Calculated properties

We ran r2SCAN meta-GGA on AcKSe2 in R-3m (-1% biaxial strain in the (0001) plane) and found that its min. optical phonon freq. at Γ (imag. as negative) is 86.33 cm⁻¹, its average high-frequency dielectric constant is 4.506, its long-wavelength refractive index n∞ averaged over polarisation directions is 2.123 and its refractive index difference ne − no is -0.232.
When rhombohedral Lu₂Ni₃Ru in R3̄m is calculated with DFT (PBEsol), the min. optical phonon freq. at Γ (imag. as negative) is 100.0 cm⁻¹.
We ran r2SCAN meta-GGA on TaCrC in P3m1 (remark: doubtful: the cells may be in different spin or electronic states, so their differences needn't come from the stated change) and found that its min. optical phonon freq. at Γ (imag. as negative) is 188.8 cm⁻¹.
When orthorhombic CdFrLiSeTe in C222₁ is calculated with DFT (PBEsol), the min. optical phonon freq. at Γ (imag. as negative) is 34.87 cm⁻¹, the average high-frequency dielectric constant is 5.925 and the long-wavelength refractive index n∞ averaged over polarisation directions is 2.434.
When trigonal ClFeLiO₆ in P312 is calculated with HSE06 hybrid DFT, the min. optical phonon freq. at Γ (imag. as negative) is 175.9 cm⁻¹.
We ran HSE06 hybrid DFT on monoclinic Cd₃InZn in Cm and found that its min. optical phonon freq. at Γ (imag. as negative) is 38.93 cm⁻¹.
Experiment gives CuInSe2 (chalcopyrite, I-42d) a thermal conductivity of 0.086 W/(cm K), or 8.6 W/(m K). We ran PET-OMAD-S (machine-learned potential) on trigonal CuInSe₂ in P3m1 and found that its min. optical phonon freq. at Γ (imag. as negative) is 34.69 cm⁻¹, its κl,avg (300 K) is 3.791 W/m·K, its in-plane (⊥ c) lattice thermal conductivity at 300 K is 4.293 W/m·K, its lattice thermal conductivity κL along c at 300 K is 2.787 W/m·K and its κl,avg (300 K, no isotope scattering) is 3.813 W/m·K.
When FrOsF6 in R-3 is calculated with HSE06 hybrid DFT, the min. optical phonon freq. at Γ (imag. as negative) is 22.94 cm⁻¹.
We ran DFT (PBEsol) on tetragonal MgPd₂Ru in P4/mmm and found that its min. optical phonon freq. at Γ (imag. as negative) is 125.2 cm⁻¹.
When trigonal AlBPSb in P3m1 is calculated with DFT (PBEsol), the min. optical phonon freq. at Γ (imag. as negative) is 84.76 cm⁻¹.
We ran r2SCAN meta-GGA on hexagonal Al₃LuPt₂ in P6/mmm and found that its min. optical phonon freq. at Γ (imag. as negative) is 94.76 cm⁻¹, its basal-plane resistivity due to electron-phonon scattering at 300 K is 35.58 μΩ·cm, its c-axis ρe-ph at 300 K is 15.76 μΩ·cm, its electron-phonon coupling parameter is 0.840 and its electron mean free path at 300 K is 7.863 nm.
We ran HSE06 hybrid DFT on tetragonal CoFe₂Zn in P4mm and found that its min. optical phonon freq. at Γ (imag. as negative) is 164.4 cm⁻¹.
When rhombohedral BS₃Sc in R3̄c is calculated with DFT (PBEsol), the min. optical phonon freq. at Γ (imag. as negative) is 56.10 cm⁻¹, the average high-frequency dielectric constant is 7.891, the κl,avg (300 K) is 3.483 W/m·K, the in-plane (⊥ c) lattice thermal conductivity at 300 K is 3.431 W/m·K, the lattice thermal conductivity κL along c at 300 K is 3.585 W/m·K and the κl,avg (300 K, no isotope scattering) is 3.508 W/m·K.
When monoclinic C₃N₆Y₂ in C2/m (biaxially strained by -4.5% in the (001) plane) is calculated with DFT (PBEsol), the min. optical phonon freq. at Γ (imag. as negative) is 118.1 cm⁻¹.
When CaFe2S4 in I4/m is calculated with SevenNet-l3i5 (machine-learned potential), the min. optical phonon freq. at Γ (imag. as negative) is -77.86 cm⁻¹.
We ran r2SCAN meta-GGA on LiRuF6 in P312 and found that its min. optical phonon freq. at Γ (imag. as negative) is 127.0 cm⁻¹.
We ran HSE06 hybrid DFT on SrPb5S6 in C2/m and found that its min. optical phonon freq. at Γ (imag. as negative) is 36.57 cm⁻¹.
When ScKTe2 in P-3m1 (on the lattice of ScAgTe2) is calculated with DFT (PBEsol), the min. optical phonon freq. at Γ (imag. as negative) is 129.8 cm⁻¹.
When Ir5RhSi4 in C2/m is calculated with DFT (PBEsol), the min. optical phonon freq. at Γ (imag. as negative) is 82.55 cm⁻¹.
We ran PET-OMat-S (machine-learned potential) on cubic AgBaBiSr in F4̄3m (external pressure of 4 GPa) and found that its min. optical phonon freq. at Γ (imag. as negative) is 63.98 cm⁻¹.
When Al2PAs in Pmn21 is calculated with r2SCAN meta-GGA, the min. optical phonon freq. at Γ (imag. as negative) is 97.82 cm⁻¹, the κl,avg (300 K) is 47.61 W/m·K and the κl,avg (300 K, no isotope scattering) is 47.61 W/m·K.
When tetragonal BaCu₂Mg₂ in I4/mmm (uniaxial strain ∥ [001]: +0.75%) is calculated with PET-OMat-S (machine-learned potential), the min. optical phonon freq. at Γ (imag. as negative) is 90.76 cm⁻¹.
When hexagonal CsLaS₂ in P6₃/mmc (cell parameters taken from CsTbS₂) is calculated with SevenNet-l3i5 (machine-learned potential), the min. optical phonon freq. at Γ (imag. as negative) is 38.37 cm⁻¹.
We ran PET-OMat-S (machine-learned potential) on cubic RbSbZn in F4̄3m and found that its min. optical phonon freq. at Γ (imag. as negative) is 90.88 cm⁻¹.
When hexagonal AsAuBe in P6₃mc is calculated with PET-MAD-S 1.6 (machine-learned potential), the min. optical phonon freq. at Γ (imag. as negative) is 41.09 cm⁻¹.
When LaPdZnSi2 in I-4m2 is calculated with HSE06 hybrid DFT, the min. optical phonon freq. at Γ (imag. as negative) is 92.33 cm⁻¹.
We ran r2SCAN meta-GGA on ScTi2InC in P4/mmm and found that its min. optical phonon freq. at Γ (imag. as negative) is 141.4 cm⁻¹.
When MgZn3S2Se2 in R3m is calculated with MACE-MPA-0 (machine-learned potential), the min. optical phonon freq. at Γ (imag. as negative) is 43.06 cm⁻¹.
When tetragonal AuCaCuSi₂ in I4̄m2 is calculated with MACE-MPA-0 (machine-learned potential), the min. optical phonon freq. at Γ (imag. as negative) is 66.88 cm⁻¹.
When orthorhombic Si₂Zr in Cmcm (uniaxial strain ∥ [100]: -1.5%) is calculated with HSE06 hybrid DFT, the min. optical phonon freq. at Γ (imag. as negative) is 156.9 cm⁻¹.
We ran DFT (PBEsol) on orthorhombic ordered CdSe₀.₆Te₀.₄ in Imm2 and found that its min. optical phonon freq. at Γ (imag. as negative) is 29.90 cm⁻¹.
We ran DFT-LDA on VNiSb in F-43m (at 2.5 GPa) and found that its min. optical phonon freq. at Γ (imag. as negative) is 216.8 cm⁻¹.